| compound | symmetry | case | method | remark | result | measured |
|---|---|---|---|---|---|---|
| 4H-CSi | - | As–O defect pair (As_Si–O_C), lowest-energy configuration for each charge state | HSE | the pair may not be bound; its two charges lie on unlike sites or axes; not checked against measurements | transition level above valence band (+3/+2) 0.07 eV; pressure coefficient of the transition level's height above the valence band (+3/+2) 9 meV/GPa; pressure coefficient of the transition level's depth below the conduction band (+3/+2) -7 meV/GPa | - |
| substrate-free 1L 2H-WS₂ containing an intralayer W interstitial | - | - | r2SCAN+rVV10 + SOC | the same atoms are lower as another defect; such values missed their lab check | transition level above valence band (+1/0) -0.17 eV; transition level below conduction band (+1/0) 1.88 eV; transition level relative to the vacuum level (+1/0) -5.89 eV; transition level above valence band (0/-1) 2.00 eV; transition level below conduction band (0/-1) -0.29 eV; transition level relative to the vacuum level (0/-1) -3.72 eV | - |
| polar orthorhombic HfO₂ | Pca2₁ | Y on the Hf site, spin magnetic moments of 1 and 0 μB in charge states 0 and -1, respectively | HISS | the same atoms are lower as another defect; the host itself traps this carrier about as well; this method missed its lab check | transition level above valence band (0/-1) 1.04 eV; transition level below conduction band (0/-1) 5.93 eV | - |
| α-Al₂O₃ | R3̄c | C–O defect pair (C_Al–Oᵢ), lowest-energy configuration for each charge state | r²SCAN | not checked against measurements | transition level above valence band (-1/-3) 4.60 eV; pressure coefficient of the transition level's height above the valence band (-1/-3) 25 meV/GPa; pressure coefficient of the transition level's depth below the conduction band (-1/-3) 24 meV/GPa | - |
| Cu2O | Pn-3m | Mg on Cu's site, in its lowest form at each charge | HSE | not checked against measurements | transition level above valence band (+1/0) 1.53 eV; pressure coefficient of the transition level's height above the valence band (+1/0) 10 meV/GPa; pressure coefficient of the transition level's depth below the conduction band (+1/0) 13 meV/GPa | - |
| C on Se's site in free-standing monolayer SnSe (puckered) | - | - | HSE | one charge is never the lowest in HSE06 (negative U); such values missed their lab check | transition level above valence band (0/-1) 0.94 eV; transition level below conduction band (0/-1) 0.67 eV; transition level relative to the vacuum level (0/-1) -3.84 eV | - |
| 2H-MoS2 | P63/mmc | Nb on Mo's site | HSE | may be too deep; less sure for a partly filled d or f shell; this method missed its lab check | transition level above valence band (0/-1) 0.12 eV; transition level below conduction band (0/-1) 1.32 eV | - |
| cubic Sc2O3 | Ia-3 | interstitial P | DD-RSH-CAM | a lower state may be missing; the guest may have taken a host atom's site; the host's gap may be too wide; this method missed its lab check | transition level above valence band (-1/-3) 5.51 eV; transition level below conduction band (-1/-3) 1.76 eV | - |
| ScAl7N8 | Cm | C on Sc's site, an ordered alloy | DD-RSH-CAM | a charge may not be stable; this method missed its lab check | transition level above valence band (+1/0) 4.75 eV; transition level below conduction band (+1/0) 1.27 eV; transition level above valence band (0/-1) 4.80 eV; transition level below conduction band (0/-1) 1.21 eV | - |
| hexagonal La₂O₃ | P3̄m1 | Fe on the La site, lowest-energy configuration for each charge state | DD-r2SCAN | not checked against measurements | transition level above valence band (+2/+1) 1.17 eV; pressure coefficient of the transition level's height above the valence band (+2/+1) -8 meV/GPa; pressure coefficient of the transition level's depth below the conduction band (+2/+1) 11 meV/GPa | - |
| cristobalite-like GeSe₂ | I4̄2d | W on the Ge site | G₀W₀@r2SCAN + r2SCAN+rVV10 relaxation energies | spin-orbit coupling matters here, and is left out; less sure for a partly filled d or f shell; not converged with the cell's size; not checked against measurements | transition level above valence band (+1/0) 1.17 eV; transition level above valence band (0/-2) 1.98 eV | - |
| trigonal FOY | - | C in an interstitial position | G₀W₀@r2SCAN + r2SCAN relaxation energies | a lower state may be missing; an unsure finite-size correction; the host's gap may be too narrow; not converged with the cell's size; not checked against measurements | transition level above valence band (+4/+2) 2.98 eV | - |
| α-GaN | - | B–vacancy defect pair (B_Ga–V_Ga), spin magnetic moments of 2 and 1 μB in charge states -1 and -2, respectively | HSE | - | transition level above valence band (-1/-2) 1.84 eV; transition level below conduction band (-1/-2) 1.37 eV | - |
| c-Si | - | single vacancy, spin magnetic moments of 1 and 0 μB in charge states -1 and -2, respectively | HISS | the spin is unsure; this method missed its lab check | transition level above valence band (-1/-2) 1.27 eV; transition level below conduction band (-1/-2) 0.15 eV | - |
| HfZrO4 | P21 | N on O's site, an ordered alloy, on the 2a site with 2 Zr + 1 Hf + 1 O neighbours at a mean 2.21 Å | G₀W₀@r2SCAN + r2SCAN relaxation energies | the host's gap may be too narrow; not converged with the cell's size; not checked against measurements | transition level above valence band (+4/+3) 0.64 eV; transition level above valence band (0/-1) 2.22 eV | - |
| rhenium substituting for tungsten next to one hydrogen adatom in free-standing monolayer 2H-WSe₂ | - | - | HSE | the same atoms are lower as another defect; such values missed their lab check | transition level above valence band (+2/+1) -0.12 eV; transition level below conduction band (+2/+1) 2.20 eV; transition level relative to the vacuum level (+2/+1) -5.59 eV; transition level above valence band (+1/0) 0.39 eV; transition level below conduction band (+1/0) 1.68 eV; transition level relative to the vacuum level (+1/0) -5.08 eV | - |
| rhombohedral AlF₃ | - | In on the Al site | G₀W₀@r2SCAN + r2SCAN relaxation energies | a charge may not be stable; the host's gap may be too narrow; not converged with the cell's size; not checked against measurements | transition level above valence band (0/-1) 11.27 eV; transition level above valence band (-1/-2) 11.15 eV | - |
| alpha-GeTe | R3m | K on the Ge site | DD-RSH-CAM + a hydrogenic model with r2SCAN's band mass | spin-orbit coupling matters here, and is left out; this method missed its lab check | transition level above valence band (0/-1) 0.00 eV; transition level below conduction band (0/-1) 0.55 eV | - |
| ZnTe | F-43m | interstitial Si | G₀W₀@r2SCAN + r2SCAN+rVV10 relaxation energies | a lower state may be missing; spin-orbit coupling matters here, and is left out; not converged with the cell's size; not checked against measurements | transition level above valence band (+2/0) 1.35 eV | - |
| α-N₄Si₃ | P31c | Ta on the Si site, 6c Wyckoff site, 4 N neighbors, mean distance 1.74 Å | DD-RSH-CAM | spin-orbit coupling matters here, and is left out; less sure for a partly filled d or f shell; this method missed its lab check | transition level above valence band (+1/0) 4.02 eV; transition level below conduction band (+1/0) 3.23 eV; transition level above valence band (0/-1) 5.09 eV; transition level below conduction band (0/-1) 2.16 eV; transition level above valence band (-1/-3) 6.14 eV; transition level below conduction band (-1/-3) 1.11 eV | - |
| ceria (CeO₂) | Fm3̄m | Mo on the Ce site | r2SCAN with HSE06 band edges | less sure for a partly filled d or f shell; r2SCAN misplaces the host's 4f levels; the host's gap may be too narrow | transition level above valence band (+2/0) 2.98 eV; transition level below conduction band (+2/0) 0.65 eV | - |
| ferroelectric LiTaO3 | R3c | S on O's site | r2SCAN with HSE06 band edges | the host's gap is unsure | transition level above valence band (+4/+2) 2.21 eV; transition level below conduction band (+4/+2) 3.23 eV; transition level above valence band (+2/0) 2.59 eV; transition level below conduction band (+2/0) 2.85 eV | - |
| MgO | Fm-3m | vacancy of Mg next to interstitial H, in its lowest form at each charge | DD-r2SCAN | not checked against measurements | transition level above valence band (0/-1) 1.85 eV; pressure coefficient of the transition level's height above the valence band (0/-1) 2 meV/GPa; pressure coefficient of the transition level's depth below the conduction band (0/-1) 63 meV/GPa | - |
| α-quartz O₂Si | - | B–Cu defect pair (B_Si–Cuᵢ), lowest-energy configuration for each charge state | r²SCAN | not checked against measurements | transition level above valence band (+1/0) 1.93 eV; pressure coefficient of the transition level's height above the valence band (+1/0) 28 meV/GPa; pressure coefficient of the transition level's depth below the conduction band (+1/0) 66 meV/GPa | - |
| cubic C | Fd3̄m | substitutional Er impurity | DD-RSH-CAM | not converged with the cell's size; this method missed its lab check; 4f levels left out | transition level above valence band (+2/+1) 0.37 eV; transition level below conduction band (+2/+1) 5.19 eV; transition level above valence band (+1/0) 1.21 eV; transition level below conduction band (+1/0) 4.35 eV; transition level above valence band (0/-1) 2.49 eV; transition level below conduction band (0/-1) 3.07 eV | - |
| zinc-blende AlAs | F-43m | Bi on Al's site | HSE | spin-orbit coupling matters here, and is left out | transition level above valence band (+2/+1) 0.55 eV; transition level below conduction band (+2/+1) 1.54 eV; transition level above valence band (+1/0) 1.07 eV; transition level below conduction band (+1/0) 1.02 eV | - |
| rutile O₂Sn | - | Sb on the Sn site | HSE06 + a hydrogenic model with r2SCAN's band mass | the host's gap may be too narrow; this method missed its lab check | transition level above valence band (+1/0) 2.84 eV; transition level below conduction band (+1/0) 0.03 eV | O2Sn (P42/mnm): defect level below the conduction band = 35 meV (for Sb, donor); O2Sn (rutile, P42/mnm): defect level below the conduction band = 0.0275 eV (for Sb, donor, donor density 9.4e16 cm-3) |
| Ge-I | - | substitutional Ag impurity, spin magnetic moments of 0 and 1 μB in charge states +1 and 0, respectively | HISS | the spin is unsure; this method missed its lab check | transition level above valence band (+1/0) 0.07 eV; transition level below conduction band (+1/0) 0.99 eV | Ge (Fd-3m): defect level above the valence band = 0.035 eV (for Ag, donor, +/0, substitutional, DLTS), defect level above the valence band = 0.035 eV (for Ag, donor, substitutional, DLTS) |
| a vacancy of O in free-standing monolayer BiOCl | - | - | r2SCAN+rVV10 | one charge is never the lowest in HSE06 (negative U); such values missed their lab check | transition level above valence band (0/-1) 3.38 eV; transition level below conduction band (0/-1) -0.18 eV; transition level relative to the vacuum level (0/-1) -4.33 eV; transition level above valence band (-1/-2) 3.14 eV; transition level below conduction band (-1/-2) 0.06 eV; transition level relative to the vacuum level (-1/-2) -4.58 eV | - |
| quartz-type GeO₂ | - | W in an interstitial position | r2SCAN with HSE06 band edges | a lower state may be missing; spin-orbit coupling matters here, and is left out; less sure for a partly filled d or f shell; an unsure finite-size correction; the host's gap may be too narrow | transition level above valence band (+4/+2) 2.14 eV; transition level below conduction band (+4/+2) 3.34 eV | - |
| Mo-substitutional Sb in freestanding ML 2H-MoSe₂ | - | - | HSE | such values missed their lab check | transition level above valence band (+1/0) 0.20 eV; transition level below conduction band (+1/0) 1.78 eV; transition level relative to the vacuum level (+1/0) -5.52 eV; transition level above valence band (0/-1) 1.00 eV; transition level below conduction band (0/-1) 0.98 eV; transition level relative to the vacuum level (0/-1) -4.72 eV | - |
| hafnon (HfO₄Si) | - | P in an interstitial position | DD-RSH-CAM | a lower state may be missing; an unsure finite-size correction; this method missed its lab check | transition level above valence band (+5/+3) 3.85 eV; transition level below conduction band (+5/+3) 5.01 eV | - |